## gaseous CFCOH, 10 Pa in 100 Pa of N2
unimolecular rate theory on CCSD(T)//PBE0-D3(BJ) results
remark: the same calculation in ωB97M-V missed its lab check on main-group rates; faster routes may be missing
log10 of the upper limit to the total single-step unimolecular decomposition rate in s⁻¹ at 100 °C: -24.3
log10 of the upper limit to the total single-step unimolecular decomposition rate in s⁻¹ at 200 °C: -16.5
log10 of the upper limit to the total single-step unimolecular decomposition rate in s⁻¹ at 300 °C: -11.5
log10 of the upper limit to the total single-step unimolecular decomposition rate in s⁻¹ at 400 °C: -8.0
T(k_tot,upper = 0.01 s⁻¹) for one-step unimolecular decomposition: 705 °C

## gaseous EtCpH, 10 Pa in 100 Pa of N2, EtCpH: 1-ethylcyclopentadiene
unimolecular rate theory on CCSD(T)//PBE0-D3(BJ) results
remark: the same calculation in ωB97M-V missed its lab check on main-group rates; faster routes may be missing
log10 of the upper limit to the total single-step unimolecular decomposition rate in s⁻¹ at 100 °C: -21.9
log10 of the upper limit to the total single-step unimolecular decomposition rate in s⁻¹ at 200 °C: -13.3
log10 of the upper limit to the total single-step unimolecular decomposition rate in s⁻¹ at 300 °C: -7.6
log10 of the upper limit to the total single-step unimolecular decomposition rate in s⁻¹ at 400 °C: -3.7
T(k_tot,upper = 0.01 s⁻¹) for one-step unimolecular decomposition: 455 °C

## gaseous Cu(P(CH3)3)Cp, 10 Pa partial pressure, N2 buffer gas at 100 Pa
unimolecular rate theory on ωB97M(2)//PBE0-D3(BJ) results
remark: the same calculation in ωB97M-V missed its lab check on main-group rates
log10 of the upper limit to the total single-step unimolecular decomposition rate in s⁻¹ at 100 °C: -15.4
log10 of the upper limit to the total single-step unimolecular decomposition rate in s⁻¹ at 200 °C: -8.2
log10 of the upper limit to the total single-step unimolecular decomposition rate in s⁻¹ at 300 °C: -3.5
log10 of the upper limit to the total single-step unimolecular decomposition rate in s⁻¹ at 400 °C: -0.2
T(k_tot,upper = 0.01 s⁻¹) for one-step unimolecular decomposition: 340 °C

## gaseous MoOBr4, 10 Pa partial pressure, N2 buffer gas at 100 Pa
unimolecular rate theory on ωB97M-V//PBE0-D3(BJ) results
remark: this method missed its lab check on main-group rates; unsure, as CCSD(T) disagrees
log10 of the upper limit to the total single-step unimolecular decomposition rate in s⁻¹ at 100 °C: 0.8
log10 of the upper limit to the total single-step unimolecular decomposition rate in s⁻¹ at 200 °C: 3.0
log10 of the upper limit to the total single-step unimolecular decomposition rate in s⁻¹ at 300 °C: 4.3
log10 of the upper limit to the total single-step unimolecular decomposition rate in s⁻¹ at 400 °C: 5.0

## gaseous (CH3)3CNH2, 10 Pa partial pressure, N2 buffer gas at 100 Pa
unimolecular rate theory on PBE0-D3(BJ) results
remark: the same calculation in ωB97M-V missed its lab check on main-group rates
log10 of the upper limit to the total single-step unimolecular decomposition rate in s⁻¹ at 100 °C: -25.5
log10 of the upper limit to the total single-step unimolecular decomposition rate in s⁻¹ at 200 °C: -16.1
log10 of the upper limit to the total single-step unimolecular decomposition rate in s⁻¹ at 300 °C: -9.9
log10 of the upper limit to the total single-step unimolecular decomposition rate in s⁻¹ at 400 °C: -5.6
T(k_tot,upper = 0.01 s⁻¹) for one-step unimolecular decomposition: 510 °C

## gaseous Mo(CH2CHCH2)Cp(CO)2, 10 Pa partial pressure, N2 buffer gas at 100 Pa
unimolecular rate theory on ωB97M-V//PBE0-D3(BJ) results
remark: this method missed its lab check on main-group rates; a ground state's spin is unsure
log10 of the upper limit to the total single-step unimolecular decomposition rate in s⁻¹ at 100 °C: -7.6
log10 of the upper limit to the total single-step unimolecular decomposition rate in s⁻¹ at 200 °C: -2.1
log10 of the upper limit to the total single-step unimolecular decomposition rate in s⁻¹ at 300 °C: 1.5
log10 of the upper limit to the total single-step unimolecular decomposition rate in s⁻¹ at 400 °C: 4.0
T(k_tot,upper = 0.01 s⁻¹) for one-step unimolecular decomposition: 200 °C

## gaseous Al(CH3)2I, 10 Pa in 100 Pa of N2
unimolecular rate theory on ωB97M(2)//PBE0-D3(BJ) results
remark: the same calculation in ωB97M-V missed its lab check on main-group rates
log10 of the upper limit to the total single-step unimolecular decomposition rate in s⁻¹ at 100 °C: -30.4
log10 of the upper limit to the total single-step unimolecular decomposition rate in s⁻¹ at 200 °C: -20.1
log10 of the upper limit to the total single-step unimolecular decomposition rate in s⁻¹ at 300 °C: -13.4
log10 of the upper limit to the total single-step unimolecular decomposition rate in s⁻¹ at 400 °C: -8.8
T(k_tot,upper = 0.01 s⁻¹) for one-step unimolecular decomposition: 630 °C

## gaseous Rh(hfac)(CO)2, 10 Pa in 100 Pa of N2, hfac: hexafluoroacetylacetonate
unimolecular rate theory on PBE0-D3(BJ) results
remark: the same calculation in ωB97M-V missed its lab check on main-group rates
log10 of the upper limit to the total single-step unimolecular decomposition rate in s⁻¹ at 100 °C: -13.3
log10 of the upper limit to the total single-step unimolecular decomposition rate in s⁻¹ at 200 °C: -6.6
log10 of the upper limit to the total single-step unimolecular decomposition rate in s⁻¹ at 300 °C: -2.2
log10 of the upper limit to the total single-step unimolecular decomposition rate in s⁻¹ at 400 °C: 0.8
T(k_tot,upper = 0.01 s⁻¹) for one-step unimolecular decomposition: 305 °C

## gaseous W(CH3)6, 10 Pa in 100 Pa of N2
unimolecular rate theory on PBE0-D3(BJ) results
remark: the same calculation in ωB97M-V missed its lab check on main-group rates
log10 of the upper limit to the total single-step unimolecular decomposition rate in s⁻¹ at 100 °C: -0.5
log10 of the upper limit to the total single-step unimolecular decomposition rate in s⁻¹ at 200 °C: 3.7
log10 of the upper limit to the total single-step unimolecular decomposition rate in s⁻¹ at 300 °C: 5.7
log10 of the upper limit to the total single-step unimolecular decomposition rate in s⁻¹ at 400 °C: 6.4
T(k_tot,upper = 0.01 s⁻¹) for one-step unimolecular decomposition: 75 °C

## gaseous IrH(PF3)4, 10 Pa partial pressure, N2 buffer gas at 100 Pa
unimolecular rate theory on r2SCAN-D4//PBE0-D3(BJ) results
remark: the same calculation in ωB97M-V missed its lab check on main-group rates
log10 of the upper limit to the total single-step unimolecular decomposition rate in s⁻¹ at 100 °C: -4.4
log10 of the upper limit to the total single-step unimolecular decomposition rate in s⁻¹ at 200 °C: 0.8
log10 of the upper limit to the total single-step unimolecular decomposition rate in s⁻¹ at 300 °C: 4.3
log10 of the upper limit to the total single-step unimolecular decomposition rate in s⁻¹ at 400 °C: 6.2
T(k_tot,upper = 0.01 s⁻¹) for one-step unimolecular decomposition: 140 °C

## gaseous NbCl3, 10 Pa in 100 Pa of N2
unimolecular rate theory on ωB97M(2)//PBE0-D3(BJ) results
remark: the same calculation in ωB97M-V missed its lab check on main-group rates
log10 of the upper limit to the total single-step unimolecular decomposition rate in s⁻¹ at 100 °C: -43.3
log10 of the upper limit to the total single-step unimolecular decomposition rate in s⁻¹ at 200 °C: -31.4
log10 of the upper limit to the total single-step unimolecular decomposition rate in s⁻¹ at 300 °C: -23.8
log10 of the upper limit to the total single-step unimolecular decomposition rate in s⁻¹ at 400 °C: -18.5

## gaseous CH2CCO, 10 Pa partial pressure, N2 buffer gas at 100 Pa
unimolecular rate theory on ωB97M(2)//PBE0-D3(BJ) results
remark: the same calculation in ωB97M-V missed its lab check on main-group rates; faster routes may be missing
log10 of the upper limit to the total single-step unimolecular decomposition rate in s⁻¹ at 100 °C: -9.7
log10 of the upper limit to the total single-step unimolecular decomposition rate in s⁻¹ at 200 °C: -5.1
log10 of the upper limit to the total single-step unimolecular decomposition rate in s⁻¹ at 300 °C: -2.2
log10 of the upper limit to the total single-step unimolecular decomposition rate in s⁻¹ at 400 °C: -0.2
T(k_tot,upper = 0.01 s⁻¹) for one-step unimolecular decomposition: 310 °C

## gaseous RhH(PF3)4, 10 Pa partial pressure, N2 buffer gas at 100 Pa
unimolecular rate theory on ωB97M(2)//PBE0-D3(BJ) results
remark: the same calculation in ωB97M-V missed its lab check on main-group rates
log10 of the upper limit to the total single-step unimolecular decomposition rate in s⁻¹ at 100 °C: 1.0
log10 of the upper limit to the total single-step unimolecular decomposition rate in s⁻¹ at 200 °C: 5.1
log10 of the upper limit to the total single-step unimolecular decomposition rate in s⁻¹ at 300 °C: 6.4
log10 of the upper limit to the total single-step unimolecular decomposition rate in s⁻¹ at 400 °C: 6.7
T(k_tot,upper = 0.01 s⁻¹) for one-step unimolecular decomposition: 50 °C

## gaseous CH3N(CH3)CH2C(CH3)O, 10 Pa in 100 Pa of N2
unimolecular rate theory on r2SCAN-D4//PBE0-D3(BJ) results
remark: the same calculation in ωB97M-V missed its lab check on main-group rates; faster routes may be missing
log10 of the upper limit to the total single-step unimolecular decomposition rate in s⁻¹ at 100 °C: -16.1
log10 of the upper limit to the total single-step unimolecular decomposition rate in s⁻¹ at 200 °C: -8.4
log10 of the upper limit to the total single-step unimolecular decomposition rate in s⁻¹ at 300 °C: -3.4
log10 of the upper limit to the total single-step unimolecular decomposition rate in s⁻¹ at 400 °C: 0.0
T(k_tot,upper = 0.01 s⁻¹) for one-step unimolecular decomposition: 340 °C

## gaseous AlH2(EtCp), 10 Pa partial pressure, N2 buffer gas at 100 Pa
unimolecular rate theory on r2SCAN-D4//PBE0-D3(BJ) results
remark: the same calculation in ωB97M-V missed its lab check on main-group rates
log10 of the upper limit to the total single-step unimolecular decomposition rate in s⁻¹ at 100 °C: -12.5
log10 of the upper limit to the total single-step unimolecular decomposition rate in s⁻¹ at 200 °C: -7.1
log10 of the upper limit to the total single-step unimolecular decomposition rate in s⁻¹ at 300 °C: -3.5
log10 of the upper limit to the total single-step unimolecular decomposition rate in s⁻¹ at 400 °C: -1.0
T(k_tot,upper = 0.01 s⁻¹) for one-step unimolecular decomposition: 355 °C

## gaseous CH3CH2CH2N(CH3)CH3, 10 Pa partial pressure, N2 buffer gas at 100 Pa
unimolecular rate theory on r2SCAN-D4//PBE0-D3(BJ) results
remark: the same calculation in ωB97M-V missed its lab check on main-group rates
log10 of the upper limit to the total single-step unimolecular decomposition rate in s⁻¹ at 100 °C: -19.2
log10 of the upper limit to the total single-step unimolecular decomposition rate in s⁻¹ at 200 °C: -10.8
log10 of the upper limit to the total single-step unimolecular decomposition rate in s⁻¹ at 300 °C: -5.3
log10 of the upper limit to the total single-step unimolecular decomposition rate in s⁻¹ at 400 °C: -1.4
T(k_tot,upper = 0.01 s⁻¹) for one-step unimolecular decomposition: 380 °C